atomic Cl coadsorbed with a pre-existing N(CH3)2 adlayer (3.6 nm⁻²) on Si-terminated CoSi2(111), 1.12 nm² cell by rev-vdW-DF2 => net charge of the adsorbed species by Bader analysis -0.74 e, ΔΦ_ads 0.29 eV, highest harmonic vibrational frequency of the adsorbate 231 cm⁻¹
Al(CH3)Cp adsorbed on Al/Cu-terminated θ-CuAl2(101) by rev-vdW-DF2 => net charge of the adsorbed species by Bader analysis 0.31 e, ΔWF on adsorption, 1.41 nm² per adsorbate -0.54 eV, highest harmonic vibrational frequency of the adsorbate 3131 cm⁻¹